{"compound": "Li2Mg4CoAu", "space_group": "#166", "system": "uniaxial strain ε = -2.4% along [0001]", "method": "DFT (PBE)", "computed energy gap [eV]": 0.00}
{"compound": "ScB3N4", "space_group": "Imm2", "system": "at 3 GPa", "method": "r2SCAN+rVV10", "computed energy gap [eV]": 2.16}
{"compound": "Co2CuIn", "space_group": "#156", "method": "DFT (PBEsol)", "computed energy gap [eV]": 0.00}
{"compound": "FePtB2", "space_group": "#26", "method": "WC", "computed energy gap [eV]": 0.00}
{"compound": "SrGaSnH", "space_group": "#156", "system": "fixed SrGaGeH cell", "method": "DFT (r2SCAN)", "computed energy gap [eV]": 0.34}
{"compound": "HfTi2GeO8", "space_group": "#10", "method": "PBEsol0", "computed energy gap [eV]": 3.98}
{"compound": "AlGe2TaO6", "space_group": "#225", "system": "at 4 GPa", "method": "PBE0@PBE", "computed energy gap [eV]": 3.80}
{"compound": "bronze-phase titanium dioxide", "system": "(001)-plane biaxial strain: +2.4%", "method": "DFT (PBEsol)", "computed energy gap [eV]": 2.72, "measured": "TiO2 (TiO2 (B), C2/m): band gap = 3.0 eV (n-type)"}